α-cristobalite SiO2(101) with 4.9 Cl per nm², O atom (in O3; bonded to O, and to Cl of the surface) of reacted O3 (turned into ClO3 (with Cl from the slab, on Si)), coverage 0.61 per nm² | r²SCAN ΔSCF on r²SCAN+rVV10 geometries (remark: not checked against measurements; other products may be lower; less sure, as electrons probably drifted into a level that the hole pulls down) | O 1s BE shift (reference: O attached to O in O3 vapor) -0.48 eV | final-state contribution to the O 1s core-level shift relative to O bonded to O in gas-phase O3 -2.16 eV
bare Ag(111), O atom (in ClMoO2; bonded to Mo) of the adsorbed product of the step MoO2Cl2 → MoO2Cl* + Cl*, coverage 0.87 per nm² | r²SCAN ΔSCF on r²SCAN+rVV10 geometries (remark: not checked against measurements; the product may have lower forms) | O 1s binding energy shift relative to O bonded to Mo in gas-phase MoO2Cl2 (work function of the adsorbate-free surface added) -3.99 eV | O 1s BE shift, initial-state part (adsorbate-free surface WF added, reference: O bonded to Mo in gas-phase MoO2Cl2) -0.92 eV | electronic relaxation part of the work-function-corrected oxygen 1s XPS shift vs. O attached to Mo in MoO2Cl2 vapour (Φ of the adsorbate-free surface added) -3.07 eV
amorphous Ga-Zn-O with Ga:Zn = 1:1, O atom (neighbours Ga at 1.82 Å (which has 4 O), Zn at 1.91 Å (4 O), Zn at 2.04 Å (4 O)), pristine, quenched model 7 | HSE06 ΔSCF on r²SCAN geometries (remark: not checked against measurements; a learned potential made the glass) | O 1s core-level binding energy shift relative to the O average in the defect-free film -0.50 eV
amorphous HfO2 with 6.7 OH per nm², O atom (bonded to S; accepting an H bond from O) of intact adsorbed SO2, coverage 0.84 per nm² | r²SCAN ΔSCF on r²SCAN+rVV10 geometries (remark: not checked against measurements; one small patch, and a learned potential made the glass) | ΔBE(O 1s) vs. O bonded to S in SO2(g) -4.24 eV | O 1s binding-energy shift excluding final-state relaxation, relative to O bound to S in gaseous SO2 -2.48 eV | final-state component ΔE_final of the O 1s shift from O bonded to S in SO2 gas -1.76 eV
clean NiSi(010) surface (indexed in Pnma with b as the shortest axis), O atom (bonded to C, and to Si of the surface) of intact adsorbed dicobalt hexacarbonyl tert-butylacetylene, surface coverage 0.44 nm⁻² | RPBE ΔSCF on r²SCAN+rVV10 geometries (remark: not checked against measurements; the thin slab distorts; the surface is metastable, as it has a lower form; partly dissociated, with a bond stretched by over 18%; a bond of the surface opens) | ΔEB(O 1s) + Φ(adsorbate-free surface), relative to gaseous Co2(CO)6(HC≡CtBu), O bonded to C -2.46 eV
HfO2/SiO2 gate stack on Si0.5Ge0.5(001) biaxially strained to Si, O atom (bonded to 2 Si at 1.60 Å with an angle of 158°; 4.2 Å from the defect's centre; 3.0 Å into the amorphous SiO2 from the SiO2/HfO2 interface nearest the channel's upper face) at a Si dangling bond (backed by two Si and one Ge) with added F (charge 0; 0.2 Å into the amorphous SiO2 from the Si0.5Ge0.5/SiO2 interface at the channel's upper face) in a stack | r²SCAN ΔSCF on HSE06 geometries (remark: atoms' shifts narrowly missed their lab check; one small model of the interface; the alloy is an ordered stand-in) | O 1s core-electron binding energy (CEBE) minus its mean inside the amorphous SiO2 on the channel's top face without the defect -0.11 eV
amorphous oxide with a metal composition of In:Ga:Zn = 10:1:1, O atom (neighbours Zn at 1.96 Å (which has 5 O), In at 2.11 Å (6 O), In at 2.13 Å (3 O); 3.06 Å from the defect) at an O vacancy with one H 3.6 Å away (charge -1; as H on metal; the missing O was bonded to 3 In and 1 Zn; the metals nearest to the vacant site are In at 1.7 Å, In at 2.0 Å, In at 2.3 Å, In at 3.5 Å and In at 3.9 Å) | HSE06 ΔSCF on r²SCAN geometries (remark: not checked against measurements; a learned potential made the glass; it may ionize in a larger cell; metals trap two of the electrons, and in HSE06 such forms are almost never as stable as charge +1; without the cell's charged background, about 0.2 eV higher per unit of positive charge) | O 1s core-level binding energy shift relative to the O average in the defect-free film -0.39 eV
amorphous In-Zn-O with In:Zn = 1:1, O atom (neighbours Zn at 1.98 Å (which has 5 O), In at 2.07 Å (5 O), In at 2.20 Å (6 O); 2.72 Å from the defect) at interstitial H (charge -1; as H on metal; nearest metals Zn at 1.7 Å, Zn at 1.7 Å, Zn at 2.1 Å, In at 3.4 Å and Zn at 3.5 Å) | r²SCAN ΔSCF (remark: not checked against measurements; a learned potential made the glass; usually not the lowest form at this charge; includes a lasting rearrangement of the glass; without the cell's charged background, about 0.2 eV higher per unit of positive charge) | O 1s core-level binding energy shift relative to the O average in the defect-free film -1.00 eV
amorphous Ga-Zn-O with Ga:Zn = 5:1, O atom (neighbours Ga at 1.81 Å (which has 5 O), Ga at 1.83 Å (5 O), Zn at 1.99 Å (4 O); 3.27 Å from the defect) at an O vacancy holding one H (charge -1; as H on metal; the missing O was bonded to 2 Ga and 2 Zn; nearest metals Zn at 1.6 Å, Ga at 1.8 Å, Ga at 2.1 Å, Zn at 2.2 Å and Ga at 3.2 Å) | HSE06 ΔSCF on r²SCAN geometries (remark: not checked against measurements; a learned potential made the glass; metals trap two of the electrons; without the cell's charged background, about 0.2 eV higher per unit of positive charge) | O 1s core-level binding energy shift relative to the O average in the defect-free film -0.79 eV
rutile GeO2 in P42/mnm, As on Ge's site next to Ga on Ge's site, charge 0, atom: O with 1 As at 1.80 Å, 1 Ge at 1.92 Å and 1 Ga at 1.97 Å, 1.8 Å from the defect | HSE06 ΔSCF on r²SCAN geometries (remark: such values missed their lab check) | O 1s core-level shift (CLS) referenced to the ideal bulk crystal 0.05 eV
amorphous SiO2 with an amorphous Hf0.5Zr0.5O2 overlayer, O atom (bonded to 1 Si at 1.64 Å, 1 Hf at 2.21 Å and 1 Zr at 2.21 Å; 4.5 Å from the defect's centre; 0.9 Å into the amorphous Hf0.5Zr0.5O2 from the interface) at an O vacancy (charge 0; 3.1 Å into the amorphous SiO2 from the interface) in a stack | HSE06 ΔSCF (remark: atoms' shifts narrowly missed their lab check; one small model of the interface) | ΔBE(O 1s) vs. the interior mean of defect-free amorphous Hf0.5Zr0.5O2 0.90 eV
amorphous In-Ga-Zn oxide (In:Ga:Zn = 5:1:6), O atom (of those within 4 Å) whose 1s level changes most at an O vacancy (charge 0) | HSE06 ΔSCF on r²SCAN geometries (remark: not checked against measurements; a learned potential made the glass; some sites may ionize in a larger cell; some sites include a lasting rearrangement of the glass) | avg. ΔBE(O 1s) (26 sites, vs. mean O BE of the defect-free film) 0.12 eV | lowest of 26 site-resolved oxygen 1s binding-energy shifts, with the oxygen mean in the defect-free film taken as zero -1.34 eV | highest O 1s core-level shift among 26 sites, relative to the mean O 1s binding energy of the defect-free film 0.91 eV | 1σ width of the O 1s core-level shift (CLS) distribution for 26 sites 0.47 eV | average O 1s BE shift for the 3 sites with 1 Ga and 3 Zn nearest neighbors (vs. the O mean in the defect-free film) 0.44 eV | ΔEB(O 1s) relative to the O average in the defect-free film (mean of the 3 sites coordinated to 2 In, 1 Ga and 1 Zn) 0.38 eV